Computed values

Ti3CuAl2N (Fd-3m) | r2SCAN meta-GGA | ⟨q_Bader⟩(Ti) 1.26 e | ⟨q_Bader⟩(Cu) -2.78 e | ⟨q_Bader⟩(Al) 0.46 e | ⟨q_Bader⟩(N) -1.92 e
ordered MgIn0.5Al0.5 (Pmmm) | r2SCAN meta-GGA | spectral reflectance R(λ) at 450 nm 86 % | spectral reflectance R(λ) at 550 nm 82 % | spectral reflectance R(λ) at 633 nm 81 % | spectral reflectance R(λ) at 650 nm 81 %
CsKMg2As2 (P4mm) | r²SCAN+rVV10 | energy above hull (E_hull) 16 meV atom⁻¹ | crystal binding energy relative to isolated atoms 2.75 eV per atom | mass density 3.56 g/cm^3
Ca2Pt3Al (R-3m) | r2SCAN meta-GGA | closest Pt–Al contact distance 2.60 angstrom | closest Ca–Pt contact distance 3.01 angstrom
ordered ZrGa1.5Al1.5 (Pmmm) | r2SCAN meta-GGA | ⟨q_Bader⟩(Zr) 1.06 e | ⟨q_Bader⟩(Ga) -0.85 e | ⟨q_Bader⟩(Al) 0.15 e
LiCmTiO4 (P4/nmm) | r2SCAN meta-GGA | ⟨q_Bader⟩(Li) 0.90 e | Bader partial charge averaged over Cm sites 2.10 e | ⟨q_Bader⟩(Ti) 2.31 e | ⟨q_Bader⟩(O) -1.33 e
K2Np2O7 (Imma) | r²SCAN+U | cell volume per atom 17 Å^3/atom
Ca2CeZrP4 (P2/m) | r²SCAN+SOC | valence-band spin-splitting energy 0.00 meV | VB spin-splitting coefficient α 0.00 eV Å | spin-splitting energy ΔE (CB) 0.00 meV | spin-splitting parameter α of the conduction band 0.00 eV Å